{"formula": "Pd3AuP8", "sg": "R-3", "case": "neutral O interstitial, 24-atom cell, from the pure elements", "xc": "r2SCAN+D3(BJ)", "defect formation energy [eV]": -0.21}
{"formula": "AuSn2Sb", "sg": "R-3m", "case": "(10-10) surface, 7.3 Å film", "xc": "OFR2", "workfunction [eV]": 4.25}
{"formula": "AlPt5Sn", "sg": "P4/mmm, No. 123", "case": "Pt_i[0] center, 28-atom simulation cell, with respect to the elemental phases", "xc": "HSE06", "remark": "doubtful: it includes the strain energy of another functional's geometry", "defect formation energy [eV]": 0.24}
{"formula": "Ni4Pd3Pt", "sg": "I4/mmm, No. 139", "case": "(1 0 0)-oriented surface, 9.4 Å slab", "xc": "r2SCAN+rVV10", "net spin moment [μB/atom]": 0.65}
{"formula": "Ga8Te3Se3S2", "sg": "Cm", "case": "Sn substituting for Ga (site 4 of 8), 1 in 16", "xc": "rVV10", "ΔE_sub [eV]": 1.10}
{"formula": "ordered Cd0.75Hg0.25Se0.25Te0.75", "sg": "Cm, No. 8", "case": "(0 1 0)-oriented surface, 9.1 Å slab", "xc": "HSE06", "calculated direct gap Eg,dir [eV]": 1.850}
{"formula": "ordered Cd0.75Zn0.25Se0.5Te0.5", "sg": "Pmm2, No. 25", "case": "Cd_Te[0] center (next to 4 Cd), 32-atom supercell", "xc": "HSE06", "calculated maximum gap around the Fermi energy [eV]": 0.752, "calculated electronic gap between occupied and empty levels [eV]": 0.752}
{"formula": "AsIrZr", "sg": "P31m, No. 157", "case": "V_As[0] center (next to 3 Ir and 6 Zr), 27-atom simulation cell, with respect to the elemental phases", "xc": "r²SCAN", "defect formation energy [eV]": 2.44}
{"formula": "Ag2Al2PtRhTi2", "sg": "P-4m2, No. 115", "xc": "HSE06", "calculated energy band gap [eV]": 0.00}
{"formula": "HfTa2AlC2", "sg": "P63/mmc", "case": "Ti substituting for Hf, 12.5% Ti", "xc": "HSE06", "average DOS within approximately ±0.4 eV of the Fermi level [states/eV per atom]": 0.236}
{"formula": "TiNb2Si5Ge", "sg": "C2", "xc": "HSE03", "average volume per atom [Å^3/atom]": 14.5}
{"formula": "Al3GaSe4TeS", "sg": "Pm", "xc": "GGA-PBEsol", "average volume per atom [Å^3/atom]": 27.5}